First-principles data

rev-vdW-DF2 run on Tl2ClI in Amm2 finished: ΔHf = -0.95 eV per atom
DFT (LDA) run on ordered Ga0.5Al0.5N in Pm (remark: doubtful: it includes the strain energy of another functional's geometry) finished: ΔHf = -0.95 eV per atom